{"formula": "nickel fluoride (NiF₃)", "sg": "R-3, #148", "case": "double counting: following, kelvin: 600", "xc": "PBEsol+DMFT at 600 K with no U on the anions", "magnetic ions' share of the states at the poorer edge of the gap by DMFT, taken as 0 if there is no gap or a wide band sets it [%]": 7}
{"formula": "tantalum manganese phosphide (TaMnP)", "sg": "Pnma, #62", "case": "double counting: fixed, kelvin: 600", "xc": "PBEsol+DMFT at 600 K with a fixed double counting", "magnetic ions' share of the states at the poorer edge of the gap by DMFT, taken as 0 if there is no gap or a wide band sets it [%]": 0.0, "mean lasting moment of the Mn atoms by DMFT [μB]": 1.2}
{"formula": "NaMn₂AsS", "sg": "P4mm, #99", "case": "double counting: following, kelvin: 600", "xc": "PBEsol+DMFT at 600 K", "magnetic ions' share of the states at the poorer edge of the gap by DMFT, taken as 0 if there is no gap or a wide band sets it [%]": 35}
{"formula": "Li2CoMnO4", "sg": "P2/c", "xc": "PBEsol+DMFT at 600 K", "magnetic ions' share of the states at the poorer edge of the gap by DMFT, taken as 0 if there is no gap or a wide band sets it [%]": 21, "mean lasting moment of the Mn atoms by DMFT [μB]": 3.0}
{"formula": "Ti₃O₂F₅", "sg": "Immm, #71", "case": "double counting: fixed, kelvin: 600", "xc": "PBEsol+DMFT at 600 K with a fixed double counting", "magnetic ions' share of the states at the poorer edge of the gap by DMFT, taken as 0 if there is no gap or a wide band sets it [%]": 0.0}
{"formula": "potassium manganese phosphide (KMn₂P₂)", "sg": "I4/mmm, #139", "case": "double counting: fixed, kelvin: 600", "xc": "PBEsol+DMFT at 600 K with a fixed double counting", "magnetic ions' share of the states at the poorer edge of the gap by DMFT, taken as 0 if there is no gap or a wide band sets it [%]": 0.0}
{"formula": "rubidium cobalt sulfide (RbCoS₂)", "sg": "Cmcm, #63", "case": "double counting: following, kelvin: 600", "xc": "PBEsol+DMFT at 600 K", "magnetic ions' share of the states at the poorer edge of the gap by DMFT, taken as 0 if there is no gap or a wide band sets it [%]": 0.0}
{"formula": "CrGe₂O₆", "sg": "P4₂/mnm, #136", "case": "double counting: following, kelvin: 1200", "xc": "PBEsol+DMFT at 1200 K", "magnetic ions' share of the states at the poorer edge of the gap by DMFT, taken as 0 if there is no gap or a wide band sets it [%]": 74}